Calculated properties

PdAgNb4 (Cmmm) was studied in WC (remark: doubtful: it includes the strain energy of another functional's geometry), where its Nb2Pd–Nb2Ag mixing energy (Fmmm endmembers as reference) equals -2.946 meV atom⁻¹.